Calculated properties

According to DFT (r2SCAN), monoclinic (P21/c) Hf0.5Zr0.5O2 with Y on 12.5% of the cation sites, Ge on 6.25% of the cation sites and compensating vacancies on 3.12% of the O sites (stress-free, one quasi-random Hf13Zr13Y4Ge2O62 cell) (remark: not checked against measurements) has a pseudocubic lattice parameter, shortest axis of 5.188 Å, a pseudocubic lattice parameter b_pc, with a_pc ≤ b_pc ≤ c_pc of 5.189 Å and a maximum pseudocubic lattice parameter of 5.330 Å.